Relaxed structures from a DFT study of these cases:
- an As vacancy with added 2 H near the interface of Al2O3 on As-terminated GaAs(001)
- an As vacancy near the interface of Al2O3 on As-terminated GaAs(001)

They can include metastable forms and reference structures, such as a clean host or a free molecule. Learned potentials proposed many of the starting structures, and made any amorphous part.

A periodic cell (Al56As55Ga48H6O78, charge +3, net moment 2 μB), relaxed in r2SCAN:
243
Lattice="11.3358 0 0 0 11.3358 0 -0.0883 -0.3394 31.3893" pbc="T T T"
As 3.633 3.492 0.249
As 10.15 3.956 0.181
H 11.258 5.098 0.343
As 1.251 6.587 0.271
As 7.536 7.299 0.31
As 0.89 0.373 0.382
As 10.353 9.986 0.562
As 4.861 10.118 0.734
As 6.57 0.542 0.92
Ga 8.52 5.374 1.545
Ga 11.31 2.441 1.718
Ga 5.377 2.639 1.734
Ga 2.748 5.255 1.69
Ga 0.088 8.037 1.814
Ga 5.905 8.162 1.892
Ga 2.785 10.99 1.895
Ga 8.596 10.892 2.078
As 7.084 3.92 3.003
As 4.27 6.711 3.064
As 1.397 3.84 3.197
As 9.898 6.683 3.166
As 4.161 1.135 3.289
As 9.945 1.138 3.286
As 1.477 9.458 3.258
As 7.172 9.509 3.461
Ga 5.691 5.311 4.507
Ga 8.451 2.558 4.594
Ga 11.318 5.269 4.59
Ga 2.907 8.049 4.629
Ga 0.049 10.954 4.628
Ga 2.788 2.519 4.712
Ga 8.595 8.047 4.743
Ga 5.648 11.018 4.67
As 7.099 1.094 6.034
As 4.299 3.92 6.015
As 9.9 3.9 6.04
As 1.441 6.664 6.017
As 7.085 6.657 6.043
As 4.261 9.535 6.037
As 1.424 1.031 6.074
As 9.994 9.539 6.065
Ga -0.011 2.452 7.44
Ga 2.867 5.287 7.45
Ga 5.698 8.128 7.433
Ga 8.534 10.973 7.427
Ga 5.685 2.494 7.456
Ga 8.507 5.289 7.481
Ga 0.066 8.109 7.459
Ga 2.854 10.946 7.472
As 1.439 3.851 8.847
As 4.283 6.717 8.849
As 7.123 9.544 8.841
As 4.285 1.043 8.864
As 9.943 1.035 8.868
As 7.105 3.878 8.894
As 9.95 6.711 8.867
As 1.456 9.523 8.892
Ga 2.854 2.445 10.274
Ga 8.544 2.461 10.271
Ga 0.03 5.271 10.259
Ga 5.698 5.324 10.274
Ga 2.875 8.1 10.28
Ga 8.526 8.128 10.272
Ga 0.018 10.939 10.28
Ga 5.725 10.968 10.264
As 1.446 1.015 11.697
As 7.153 1.053 11.687
As 4.276 3.905 11.666
As 9.932 3.891 11.706
As 1.463 6.662 11.683
As 7.122 6.709 11.719
As 4.324 9.507 11.667
As 9.933 9.527 11.703
Ga 5.77 2.555 13.024
Ga 2.902 10.9 13.048
Ga 0.012 2.452 13.073
Ga 2.886 5.282 13.129
Ga -0.005 8.04 13.054
Ga 5.73 8.135 13.136
Ga 8.548 10.968 13.124
Ga 8.546 5.326 13.163
As 4.401 1.066 14.351
As 1.488 9.401 14.408
As 9.958 1.072 14.536
As 1.431 3.863 14.539
As 7.112 9.576 14.545
As 7.121 3.892 14.602
As 4.311 6.693 14.589
As 9.99 6.686 14.588
Ga 2.653 2.089 15.596
Ga 0.201 10.953 15.762
Ga 5.711 11.056 15.906
Ga 2.712 7.975 16.026
Ga 8.471 8.085 15.969
Ga 8.578 2.444 16.1
Ga -0.023 5.149 16.058
As 5.498 5.088 16.066
As 9.919 9.745 17.059
As 3.744 10.082 17.087
Ga 6.97 6.682 17.225
As 1.918 0.573 17.307
As 7.088 0.978 17.516
As 10.181 3.523 17.577
As 1.418 6.48 17.55
H 6.06 2.089 17.721
H 0.363 7.563 17.732
Al 8.904 5.468 18.207
Al 9.96 9.883 19.433
Al 4.079 10.52 19.391
Al 6.577 7.1 19.536
O 9.632 6.072 19.697
O 5.222 0.477 20.028
O 10.832 8.359 19.952
O 8.323 10.181 20.042
O 2.432 10.494 20.105
Al 7.202 0.2 20.225
O 2.241 7.663 20.227
O 2.637 2.046 20.282
O 5.077 6.416 20.364
Al 1.133 9.154 20.375
O -0.041 10.71 20.391
Al 1.373 0.643 20.477
O 8.135 1.735 20.55
O 5.366 3.366 20.485
Al 1.516 5.995 20.525
O 4.809 9.232 20.472
Al 4.343 1.915 20.628
O 0.182 2.014 20.618
O 0.31 4.673 20.596
O 2.803 4.743 20.678
Al 3.926 7.698 20.732
O 7.883 4.617 20.784
O 7.71 7.704 20.771
Al 1.48 3.343 20.934
Al 9.571 7.45 20.922
Al 7.059 3.095 20.998
Al 9.891 4.79 20.964
Al 4.507 4.87 21.148
H 7.56 5.404 21.245
Al 9.912 1.695 21.291
H 4.655 9.767 21.351
Al 7.778 9.232 21.818
O 9.648 3.288 22.085
O 9.523 8.944 22.11
O 7.163 10.945 22.072
O 9.737 6.112 22.173
O 1.005 9.11 22.151
O 1.706 0.626 22.303
O 4.344 1.69 22.39
O 1.306 6.381 22.367
Al 10.854 10.149 22.401
O 10.046 0.421 22.484
O 3.714 7.752 22.471
O 6.912 2.817 22.738
O 4.816 4.943 22.812
O 4.241 10.261 22.765
O 1.476 3.461 22.858
Al 3.338 0.337 22.99
Al 2 7.907 22.97
O 6.638 8.535 23.172
Al 4.893 8.78 23.333
Al 8.538 3.055 23.464
Al 1.341 1.832 23.595
Al 5.458 2.296 23.611
Al 1.3 5.112 23.608
Al 7.546 0.174 23.729
Al 9.518 5.96 23.893
O 11.185 10.365 24.186
O 8.608 1.538 24.276
O 6.015 0.78 24.42
O 8.473 4.534 24.356
O 2.736 1.073 24.489
Al 4.583 5.106 24.544
O 8.726 7.405 24.457
Al 10.031 0.419 24.59
O -0.046 1.815 24.626
O 11.088 5.39 24.593
O 2.696 5.647 24.566
O 2.038 8.516 24.628
O 8.656 10.394 24.569
Al 6.731 7.667 24.841
O 4.896 3.327 24.863
O 4.899 8.24 24.984
O 6.28 5.951 25.064
Al 9.099 8.879 25.372
Al 0.754 9.527 25.387
Al 7.49 4.907 25.841
Al 3.425 8.977 25.844
O 4.226 10.556 25.953
Al 5.625 0.26 26.08
Al 2.852 0.519 26.192
O 7.557 8.51 26.287
O 10.719 8.743 26.288
Al -0.016 1.971 26.421
O 4.114 5.015 26.437
Al 10.815 5.118 26.406
Al 2.691 6.01 26.353
O 1.897 10.322 26.405
O 10.294 0.498 26.507
O 8.999 5.609 26.616
Al 4.712 3.371 26.67
O 4.486 1.491 26.817
O 1.72 1.861 26.801
O 10.61 3.476 26.938
O 6.544 3.801 26.923
O 7.025 -0.007 26.978
O 1.094 5.613 26.952
O 3.119 7.649 26.971
Al 7.705 8.375 28.014
Al 11.115 8.665 28.113
Al 10.32 0.289 28.282
O 3.742 3.125 28.395
Al 8.837 5.62 28.404
Al 1.784 2.364 28.543
O 7.426 6.699 28.501
O 9.405 8.586 28.623
Al 6.954 0.099 28.694
Al 4.457 1.375 28.743
O 11.181 1.772 28.676
Al 6.815 3.538 28.697
O 10.54 5.483 28.722
O 1.027 7.595 28.701
O 0.195 10.326 28.664
Al 2.951 7.675 28.774
Al 10.556 3.534 28.937
O 8.504 3.954 28.879
Al 1.035 5.718 28.885
O 5.141 -0.269 28.985
O 2.669 0.864 29.041
O 6.245 1.904 28.995
O 1.069 3.875 29.102
O 2.902 5.861 29.057
O 8.813 -0.003 29.162
O 4.842 7.755 29.285
O 7.111 9.504 29.26
O 5.667 4.822 29.37
O 2.947 9.405 29.365
Al 1.76 10.724 29.542
Al 3.906 4.462 29.613
Al 6.099 6.531 29.74
Al 4.761 9.514 29.732
Al 8.81 9.692 29.983
H 6.858 0.362 30.847

A periodic cell (Al56As55Ga48H6O78, charge +2, net moment 1 μB), relaxed in r2SCAN:
243
Lattice="11.3358 0 0 0 11.3358 0 -0.0883 -0.3394 31.3893" pbc="T T T"
As 9.583 3.435 0.177
As 3.643 3.531 0.268
As 1.156 6.548 0.298
As 7.54 7.308 0.328
As 0.877 0.406 0.396
H 0.089 5.492 0.532
As 10.324 10.026 0.555
As 4.862 10.148 0.734
As 6.571 0.587 0.931
Ga 8.559 5.302 1.461
Ga 11.187 2.497 1.693
Ga 2.725 5.27 1.713
Ga 5.385 2.679 1.759
Ga 0.047 8.071 1.83
Ga 5.898 8.174 1.888
Ga 2.769 11.011 1.894
Ga 8.582 10.933 2.092
As 7.074 3.957 3.04
As 4.252 6.726 3.078
As 1.345 3.846 3.186
As 9.857 6.679 3.152
As 9.946 1.133 3.337
As 4.14 1.156 3.294
As 1.455 9.479 3.269
As 7.154 9.526 3.466
Ga 5.659 5.31 4.531
Ga 8.42 2.555 4.607
Ga 11.284 5.282 4.59
Ga 2.877 8.055 4.638
Ga 2.732 2.52 4.709
Ga 8.56 8.035 4.742
Ga 0.019 10.945 4.666
Ga 5.616 11.025 4.68
As 4.247 3.919 6.029
As 1.407 6.667 6.033
As 1.395 1.03 6.103
As 7.065 1.095 6.056
As 9.87 3.905 6.057
As 7.05 6.661 6.068
As 4.231 9.539 6.056
As 9.955 9.521 6.089
Ga 5.642 2.491 7.476
Ga 11.288 2.454 7.469
Ga 2.826 5.284 7.477
Ga 8.472 5.283 7.508
Ga 0.029 8.098 7.489
Ga 5.663 8.13 7.463
Ga 2.824 10.943 7.504
Ga 8.496 10.966 7.454
As 4.25 1.042 8.894
As 9.902 1.032 8.899
As 1.4 3.85 8.88
As 7.064 3.869 8.921
As 4.245 6.712 8.876
As 9.91 6.704 8.897
As 1.417 9.518 8.918
As 7.084 9.543 8.877
Ga 2.817 2.437 10.314
Ga 8.499 2.448 10.32
Ga -0.015 5.265 10.301
Ga 5.657 5.314 10.311
Ga 2.834 8.091 10.317
Ga 8.487 8.119 10.316
Ga -0.023 10.929 10.32
Ga 5.683 10.963 10.313
As 1.406 1.008 11.73
As 7.106 1.037 11.744
As 4.234 3.897 11.707
As 9.884 3.891 11.743
As 1.424 6.649 11.718
As 4.269 9.505 11.705
As 9.892 9.516 11.746
As 7.076 6.7 11.755
Ga -0.036 2.442 13.106
Ga 5.72 2.547 13.085
Ga -0.037 8.025 13.105
Ga 2.846 10.889 13.11
Ga 2.836 5.265 13.182
Ga 8.5 5.323 13.223
Ga 5.681 8.13 13.174
Ga 8.502 10.938 13.199
As 4.347 1.054 14.41
As 1.431 9.393 14.475
As 9.946 1.045 14.563
As 1.389 3.834 14.586
As 4.256 6.691 14.626
As 9.946 6.692 14.637
As 7.067 9.514 14.607
As 7.073 3.882 14.657
Ga 2.592 2.058 15.679
Ga 0.104 10.875 15.881
Ga 5.672 11.02 15.94
Ga 8.553 2.387 16.127
As 5.447 5.1 16.108
Ga 11.232 5.123 16.079
Ga 2.709 8.014 16.082
Ga 8.476 8.07 16.102
As 9.617 9.988 17.126
As 3.715 10.098 17.171
Ga 6.991 6.598 17.313
As 1.867 0.517 17.387
As 7.063 0.939 17.553
As 10.136 3.521 17.574
As 1.373 6.458 17.568
H 0.33 7.563 17.705
H 5.992 2.03 17.766
Al 8.501 5.067 18.511
H 10.453 6.446 19.008
Al 10.016 9.849 19.416
Al 6.226 7.429 19.453
Al 4.241 10.305 19.514
O 9.704 6.178 19.571
O 10.905 8.312 19.986
O 5.311 0.336 20.084
O 5.08 8.809 20.083
O 8.339 10.034 20.146
Al 7.252 0.137 20.246
O 2.724 2.01 20.231
O 8.216 4.397 20.228
O 2.304 7.623 20.227
O 2.567 10.391 20.17
Al 1.484 0.599 20.438
O 5.484 3.293 20.396
O 5.105 6.307 20.449
Al 1.23 9.122 20.394
O 0.051 10.653 20.386
O 8.251 1.62 20.538
O 0.333 4.664 20.543
Al 1.585 5.959 20.482
Al 4.441 1.835 20.568
O 0.257 1.976 20.604
O 2.849 4.686 20.651
Al 7.242 3.092 20.831
Al 3.969 7.627 20.773
Al 1.535 3.305 20.888
Al 9.913 4.692 20.92
O 7.671 7.627 20.864
Al 9.68 7.484 21.002
Al 4.572 4.738 21.114
Al 9.981 1.66 21.282
H 7.362 6.982 21.523
Al 7.857 9.338 21.913
O 9.715 3.267 22.082
O 9.689 6.059 22.096
O 9.584 8.91 22.146
O 7.204 10.992 22.119
O 1.055 9.068 22.164
O 1.788 0.626 22.276
O 4.396 1.754 22.333
O 1.357 6.368 22.323
Al 10.947 10.137 22.395
O 10.112 0.38 22.46
O 3.778 7.736 22.496
O 7.017 2.947 22.601
O 1.502 3.47 22.81
O 4.826 4.591 22.827
O 4.203 10.294 22.875
Al 3.432 0.42 23.016
Al 2.057 7.882 22.991
O 6.682 8.525 23.135
Al 4.936 8.853 23.285
Al 8.58 3.089 23.441
Al 1.379 1.836 23.533
Al 5.452 2.629 23.455
Al 1.335 5.109 23.566
Al 7.502 0.272 23.767
Al 9.535 5.976 23.858
O 8.648 1.567 24.232
O 11.171 10.308 24.184
O 6.001 0.985 24.36
O 8.504 4.565 24.352
O 8.768 7.433 24.414
Al 10.043 0.406 24.53
O 2.765 1.179 24.479
O -0.016 1.757 24.525
O 11.128 5.457 24.516
O 2.729 5.668 24.531
O 8.63 10.419 24.534
Al 4.589 5.102 24.573
O 2.049 8.488 24.644
Al 6.725 7.706 24.849
O 4.963 3.373 24.937
O 6.299 5.972 25.015
O 4.945 8.3 24.954
Al 9.126 8.91 25.348
Al 0.775 9.516 25.39
Al 3.461 9.045 25.813
Al 7.524 4.944 25.851
O 4.246 10.634 25.911
Al 5.601 0.406 26
Al 2.855 0.579 26.171
Al -0.018 2.007 26.296
Al 10.843 5.124 26.323
Al 2.686 6.073 26.343
O 7.591 8.523 26.271
O 10.727 8.769 26.295
O 4.11 5.081 26.438
O 1.925 10.355 26.359
O 10.311 0.533 26.471
O 9.048 5.67 26.614
Al 4.726 3.438 26.723
O 10.608 3.493 26.673
O 4.448 1.553 26.82
O 1.681 1.871 26.806
O 6.988 0.082 26.909
O 1.083 5.661 26.946
O 6.562 3.891 26.96
O 3.141 7.71 26.952
Al 7.725 8.402 28.007
Al 11.117 8.731 28.119
Al 10.313 0.383 28.254
O 3.782 3.198 28.399
Al 8.875 5.641 28.403
Al 1.651 2.375 28.548
O 7.451 6.731 28.498
Al 6.933 0.168 28.63
O 9.411 8.642 28.625
O 0.193 10.405 28.648
Al 4.43 1.438 28.738
O 11.13 1.875 28.72
Al 6.818 3.593 28.737
O 1.027 7.646 28.688
Al 2.956 7.726 28.755
O 8.496 4.009 28.901
O 10.543 5.478 28.859
Al 1.027 5.758 28.899
O 5.128 -0.21 28.978
O 6.234 1.951 28.973
O 8.793 0.052 29.097
O 2.636 0.934 29.056
O 2.896 5.917 29.053
O 1.075 3.914 29.19
O 7.104 9.555 29.22
O 4.849 7.805 29.276
Al 10.538 3.593 29.354
O 5.661 4.88 29.396
O 2.945 9.454 29.361
Al 3.898 4.514 29.625
Al 1.754 10.773 29.556
Al 6.116 6.582 29.741
Al 4.768 9.566 29.722
Al 8.8 9.775 29.951
H 6.863 0.412 30.863

A periodic cell (Al56As55Ga48H6O78, charge +2, net moment 1 μB), relaxed in r2SCAN:
243
Lattice="11.3358 0 0 0 11.3358 0 -0.0883 -0.3394 31.3893" pbc="T T T"
As 10.128 3.995 0.19
As 3.609 3.547 0.273
As 1.214 6.625 0.282
As 7.505 7.33 0.344
As 0.858 0.398 0.392
H 11.233 5.148 0.362
As 10.31 10.019 0.572
As 4.825 10.149 0.742
As 6.53 0.576 0.939
Ga 8.483 5.399 1.573
Ga 11.268 2.477 1.743
Ga 2.703 5.295 1.719
Ga 5.332 2.669 1.77
Ga 0.043 8.06 1.837
Ga 5.859 8.191 1.915
Ga 2.739 11.014 1.92
Ga 8.548 10.924 2.098
As 7.037 3.951 3.04
As 4.219 6.748 3.1
As 1.351 3.873 3.229
As 9.849 6.713 3.201
As 4.109 1.161 3.32
As 9.897 1.169 3.31
As 1.422 9.488 3.289
As 7.123 9.54 3.488
Ga 8.396 2.582 4.633
Ga 5.634 5.341 4.55
Ga 11.264 5.295 4.631
Ga 2.848 8.078 4.672
Ga -0.011 10.983 4.669
Ga 5.593 11.042 4.709
Ga 2.729 2.542 4.752
Ga 8.534 8.074 4.784
As 1.358 1.06 6.121
As 7.036 1.123 6.077
As 4.236 3.949 6.059
As 9.839 3.928 6.083
As 1.379 6.692 6.061
As 7.022 6.689 6.092
As 4.199 9.566 6.082
As 9.926 9.571 6.111
Ga 5.617 2.52 7.508
Ga 11.252 2.477 7.5
Ga 2.797 5.311 7.506
Ga 8.438 5.311 7.535
Ga -0.004 8.135 7.509
Ga 5.628 8.158 7.494
Ga 2.785 10.971 7.528
Ga 8.459 11 7.488
As 4.211 1.073 8.916
As 9.861 1.063 8.931
As 1.36 3.88 8.906
As 4.209 6.744 8.908
As 9.875 6.74 8.916
As 1.382 9.545 8.945
As 7.041 9.58 8.909
As 7.035 3.9 8.951
Ga 2.773 2.466 10.338
Ga 5.625 5.348 10.338
Ga 11.279 5.299 10.327
Ga 8.449 8.154 10.335
Ga 5.633 11.004 10.348
Ga 11.269 10.954 10.342
Ga 8.458 2.482 10.357
Ga 2.792 8.119 10.351
As 4.191 3.932 11.723
As 4.219 9.541 11.743
As 1.356 1.032 11.752
As 7.06 1.079 11.784
As 9.842 3.928 11.777
As 1.372 6.684 11.755
As 7.043 6.74 11.78
As 9.85 9.546 11.772
Ga 11.255 2.466 13.132
Ga 5.664 2.598 13.122
Ga 11.239 8.056 13.143
Ga 2.772 10.91 13.146
Ga 2.795 5.292 13.204
Ga 5.65 8.176 13.195
Ga 8.456 10.972 13.219
Ga 8.457 5.367 13.258
As 4.288 1.077 14.425
As 1.345 9.427 14.537
As 9.877 1.095 14.596
As 1.348 3.852 14.607
As 4.209 6.745 14.631
As 7.054 9.534 14.647
As 7.008 3.958 14.695
As 9.915 6.706 14.692
Ga 2.541 2.075 15.707
Ga -0.004 10.919 15.927
Ga 5.637 11.061 15.939
Ga 11.195 5.113 16.121
Ga 2.645 8.008 16.102
Ga 8.468 2.466 16.152
As 5.387 5.206 16.154
Ga 8.419 8.057 16.153
As 3.683 10.096 17.163
As 9.414 10.111 17.22
As 1.822 0.514 17.419
Ga 6.912 6.665 17.476
As 6.926 1.068 17.554
As 10.05 3.561 17.6
As 1.362 6.435 17.581
H 5.815 2.128 17.663
H 0.283 7.481 17.737
Al 8.569 5.245 18.605
Al 10.584 9.663 19.127
Al 6.74 8.384 19.261
H 5.641 6.102 19.528
Al 4.239 10.302 19.489
O 9.698 6.165 19.648
O 11.197 8.214 19.971
O 7.562 9.807 19.991
O 5.261 0.329 20.106
O 5.102 8.836 20.078
O 2.707 2.004 20.243
O 8.141 4.395 20.244
O 2.44 7.578 20.229
O 2.643 10.404 20.235
Al 7.116 0.144 20.282
Al 1.501 0.599 20.421
O 5.449 3.223 20.398
Al 1.554 5.956 20.398
O 5.097 6.099 20.379
O 0.174 10.599 20.359
O 8.226 1.562 20.512
O 0.323 4.642 20.542
Al 1.43 9.07 20.485
Al 4.401 1.796 20.585
O 0.248 1.945 20.561
O 2.806 4.644 20.63
Al 4.117 7.55 20.7
Al 7.227 3.056 20.8
O 7.726 7.599 20.802
Al 1.486 3.298 20.87
Al 9.884 4.771 20.868
Al 9.77 7.441 20.877
Al 4.491 4.59 21.133
H 7.414 6.738 21.113
Al 9.969 1.665 21.231
Al 7.781 9.261 21.832
O 9.574 9.006 21.873
O 9.697 3.267 22.026
O 9.765 6.097 22.127
O 7.293 10.982 22.128
O 1.122 9.045 22.214
O 1.76 0.613 22.281
O 1.378 6.346 22.3
Al 10.974 10.137 22.318
O 10.173 0.4 22.432
O 4.386 1.688 22.352
O 3.877 7.651 22.44
O 7.003 2.881 22.581
O 1.488 3.446 22.808
O 4.797 4.538 22.822
Al 3.389 0.371 23.014
Al 2.141 7.813 22.974
O 4.136 10.228 22.97
O 6.692 8.517 23.129
Al 4.951 8.806 23.276
Al 8.582 3.067 23.381
Al 1.366 1.827 23.539
Al 5.471 2.533 23.465
Al 1.322 5.091 23.54
Al 7.553 0.245 23.768
Al 9.552 5.955 23.848
O 11.187 10.286 24.14
O 8.681 1.562 24.217
O 8.503 4.532 24.314
O 6.036 0.928 24.371
O 8.793 7.432 24.394
Al 10.08 0.401 24.507
O 2.758 1.152 24.481
Al 4.593 5.056 24.541
O 2.744 5.651 24.493
O -0.006 1.791 24.583
O 11.126 5.388 24.555
O 2.097 8.423 24.637
O 8.676 10.414 24.551
Al 6.753 7.68 24.822
O 5.002 3.333 24.927
O 6.296 5.946 24.981
O 4.971 8.272 24.952
Al 9.151 8.896 25.336
Al 0.804 9.472 25.327
Al 7.506 4.899 25.79
Al 3.492 9.016 25.799
Al 5.632 0.365 26.012
O 4.266 10.606 25.964
Al 2.868 0.541 26.16
Al 2.715 6.07 26.287
O 7.613 8.498 26.259
O 10.761 8.737 26.267
O 1.927 10.326 26.318
Al 0.006 1.98 26.36
O 4.109 5.037 26.413
Al 10.846 5.134 26.375
O 10.324 0.514 26.479
O 9.009 5.615 26.568
Al 4.736 3.404 26.702
O 4.484 1.534 26.827
O 1.723 1.855 26.811
O 7.019 0.055 26.928
O 10.648 3.486 26.903
O 6.569 3.866 26.947
O 1.131 5.646 26.905
O 3.181 7.685 26.95
Al 7.743 8.398 27.993
Al 11.149 8.698 28.084
Al 10.345 0.322 28.252
O 3.771 3.164 28.412
Al 8.856 5.637 28.353
Al 1.768 2.374 28.546
O 7.461 6.728 28.505
Al 6.964 0.13 28.646
O 9.439 8.626 28.603
O 0.223 10.359 28.645
Al 4.468 1.403 28.736
O 11.187 1.801 28.7
Al 6.841 3.573 28.708
O 10.564 5.513 28.654
O 1.058 7.62 28.667
Al 2.982 7.704 28.749
Al 1.063 5.746 28.841
Al 10.567 3.561 28.916
O 8.54 3.976 28.864
O 5.162 -0.236 28.992
O 6.265 1.936 28.985
O 8.827 0.04 29.122
O 2.679 0.898 29.068
O 1.078 3.908 29.081
O 2.92 5.897 29.07
O 7.142 9.539 29.221
O 4.866 7.794 29.28
O 5.69 4.856 29.386
O 2.955 9.435 29.357
Al 3.923 4.497 29.632
Al 1.768 10.754 29.559
Al 6.123 6.569 29.743
Al 4.762 9.551 29.734
Al 8.833 9.744 29.948
H 6.825 0.393 30.868

A periodic cell (Al56As55Ga48H6O78, charge +2, net moment 1 μB), relaxed in r2SCAN:
243
Lattice="11.3358 0 0 0 11.3358 0 -0.0883 -0.3394 31.3893" pbc="T T T"
As 10.142 3.981 0.198
As 3.611 3.522 0.275
H 11.246 5.12 0.345
As 1.254 6.628 0.285
As 7.51 7.314 0.326
As 0.871 0.392 0.39
As 10.336 10.007 0.583
As 4.841 10.14 0.743
As 6.551 0.567 0.923
Ga 8.511 5.403 1.57
Ga 11.298 2.48 1.744
Ga 2.738 5.296 1.712
Ga 5.362 2.668 1.751
Ga 0.084 8.066 1.837
Ga 5.889 8.194 1.914
Ga 2.767 11.022 1.911
Ga 8.578 10.929 2.092
As 7.067 3.957 3.023
As 4.255 6.753 3.091
As 1.385 3.883 3.22
As 9.885 6.722 3.188
As 4.144 1.17 3.306
As 9.928 1.175 3.302
As 1.461 9.498 3.283
As 7.157 9.548 3.478
Ga 5.68 5.357 4.536
Ga 8.439 2.603 4.619
Ga 11.307 5.314 4.618
Ga 2.776 2.562 4.737
Ga 2.896 8.097 4.659
Ga 0.035 11.002 4.655
Ga 5.635 11.062 4.694
Ga 8.582 8.094 4.769
As 4.283 3.972 6.038
As 1.426 6.716 6.042
As 1.406 1.084 6.102
As 7.082 1.146 6.056
As 9.885 3.95 6.066
As 7.071 6.711 6.073
As 4.247 9.588 6.066
As 9.974 9.595 6.09
Ga 11.309 2.51 7.479
Ga 5.673 2.553 7.484
Ga 2.854 5.344 7.481
Ga 8.497 5.345 7.515
Ga 0.052 8.17 7.484
Ga 5.686 8.191 7.472
Ga 2.841 11.005 7.508
Ga 8.518 11.034 7.463
As 4.271 1.112 8.89
As 9.918 1.101 8.906
As 1.422 3.918 8.878
As 7.092 3.936 8.923
As 4.267 6.779 8.879
As 9.934 6.782 8.889
As 1.437 9.583 8.918
As 7.105 9.618 8.879
Ga 2.844 2.514 10.309
Ga 8.523 2.53 10.328
Ga 0.017 5.353 10.291
Ga 5.695 5.395 10.306
Ga 2.859 8.166 10.317
Ga 8.515 8.202 10.309
Ga -0.002 11 10.315
Ga 5.71 11.055 10.314
As 1.425 1.087 11.713
As 4.269 3.983 11.694
As 9.907 3.996 11.729
As 1.448 6.733 11.724
As 7.105 6.793 11.748
As 4.297 9.59 11.69
As 9.914 9.598 11.744
As 7.131 1.132 11.759
Ga -0.018 2.537 13.07
Ga 5.745 2.66 13.1
Ga -0.018 8.115 13.105
Ga 2.869 10.972 13.083
Ga 2.893 5.36 13.171
Ga 8.533 5.435 13.219
Ga 5.716 8.239 13.161
Ga 8.53 11.031 13.198
As 4.366 1.134 14.384
As 9.974 1.165 14.539
As 1.443 3.905 14.537
As 1.458 9.486 14.457
As 4.297 6.812 14.62
As 7.112 9.592 14.613
As 7.103 4.029 14.671
As 9.973 6.788 14.658
Ga 2.622 2.135 15.666
Ga 0.14 10.99 15.833
Ga 5.718 11.134 15.912
Ga -0.007 5.198 16.022
Ga 8.554 2.51 16.109
Ga 2.713 8.091 16.065
As 5.52 5.303 16.153
Ga 8.542 8.223 16.152
As 3.741 10.183 17.127
As 9.598 10.245 17.076
As 1.896 0.601 17.371
As 7.001 1.137 17.526
As 10.211 3.586 17.539
As 1.432 6.503 17.544
Ga 6.995 6.809 17.508
H 5.895 2.208 17.632
H 0.366 7.561 17.765
Al 9.002 5.572 18.11
Al 9.994 9.815 19.315
H 5.533 6.179 19.445
Al 6.919 8.417 19.419
Al 4.185 10.34 19.473
O 9.606 6.104 19.683
O 8.021 9.962 19.699
O 10.844 8.325 19.935
H 7.544 5.15 20.018
O 5.269 0.334 20.118
O 5.146 8.908 20.051
O 4.906 6.146 20.223
O 2.297 7.609 20.206
O 2.516 10.386 20.155
Al 7.163 0.083 20.265
O 2.65 1.961 20.288
Al 1.401 0.577 20.425
Al 1.171 9.083 20.355
O -0.022 10.653 20.378
O 5.368 3.232 20.475
Al 1.525 5.934 20.468
O 8.16 1.565 20.572
Al 4.348 1.781 20.629
O 0.184 1.955 20.575
O 7.948 4.444 20.56
O 0.273 4.636 20.567
O 2.747 4.612 20.649
Al 4.033 7.648 20.61
Al 7.093 2.979 20.929
Al 1.441 3.282 20.894
Al 9.838 4.771 20.897
Al 9.575 7.437 20.932
O 7.744 7.793 20.894
Al 4.437 4.673 21.147
Al 9.925 1.652 21.27
O 9.602 3.25 22.036
O 9.739 6.072 22.148
O 9.602 8.958 22.121
O 1.049 9.063 22.128
O 7.28 10.812 22.087
Al 7.84 9.083 22.152
O 1.66 0.578 22.293
O 1.351 6.335 22.322
O 4.327 1.613 22.397
O 3.804 7.702 22.357
Al 10.945 10.156 22.366
O 10.092 0.407 22.489
O 6.911 2.756 22.688
O 1.436 3.417 22.828
O 4.747 4.828 22.803
Al 2.074 7.861 22.898
Al 3.277 0.297 23.011
O 4.102 10.199 23.022
O 6.628 8.496 23.33
Al 4.874 8.745 23.315
Al 8.525 3.01 23.431
Al 1.302 1.803 23.573
Al 5.453 2.254 23.586
Al 1.287 5.074 23.562
Al 7.554 0.141 23.741
Al 9.503 5.909 23.856
O 11.211 10.341 24.17
O 8.612 1.497 24.261
O 8.462 4.479 24.347
O 6.023 0.742 24.413
O 8.752 7.362 24.445
O 2.689 1.075 24.496
Al 4.546 5.033 24.533
O 2.678 5.58 24.55
Al 10.047 0.38 24.564
O -0.066 1.798 24.627
O 11.077 5.336 24.561
O 2.023 8.407 24.591
O 8.658 10.333 24.556
O 4.918 3.272 24.865
Al 6.622 7.614 24.941
O 4.831 8.151 24.978
O 6.254 5.884 25.077
Al 0.749 9.435 25.336
Al 9.084 8.815 25.377
Al 7.484 4.846 25.83
Al 3.391 8.943 25.816
O 4.22 10.509 26.007
Al 5.61 0.223 26.073
Al 2.831 0.465 26.177
Al 2.668 5.979 26.328
O 7.542 8.447 26.31
O 10.708 8.703 26.277
O 1.889 10.244 26.349
Al -0.027 1.937 26.413
O 4.077 4.958 26.427
Al 10.804 5.072 26.363
O 10.283 0.469 26.505
O 8.989 5.558 26.612
Al 4.705 3.327 26.67
O 4.473 1.457 26.814
O 1.699 1.791 26.826
O 10.611 3.444 26.942
O 6.534 3.763 26.931
O 1.067 5.587 26.937
O 7.013 -0.044 26.972
O 3.096 7.613 26.963
Al 7.708 8.342 28.041
Al 11.114 8.648 28.099
Al 10.312 0.266 28.28
O 3.738 3.089 28.404
Al 8.832 5.576 28.4
O 7.431 6.667 28.524
Al 1.764 2.323 28.556
O 9.407 8.574 28.627
Al 6.944 0.064 28.689
Al 4.446 1.339 28.736
O 11.164 1.747 28.701
Al 6.802 3.506 28.703
O 1.012 7.567 28.69
O 0.196 10.307 28.66
O 10.525 5.451 28.751
Al 2.935 7.647 28.762
Al 10.55 3.51 28.948
O 8.493 3.913 28.881
Al 1.019 5.691 28.865
O 5.133 -0.302 28.987
O 6.233 1.87 28.994
O 2.663 0.836 29.069
O 1.063 3.848 29.1
O 2.884 5.835 29.052
O 8.804 -0.022 29.159
O 4.832 7.732 29.287
O 7.113 9.482 29.27
O 5.657 4.798 29.375
O 2.926 9.375 29.373
Al 3.891 4.438 29.611
Al 1.745 10.699 29.567
Al 4.736 9.489 29.742
Al 6.089 6.506 29.755
Al 8.81 9.679 29.993
H 6.84 0.381 30.85
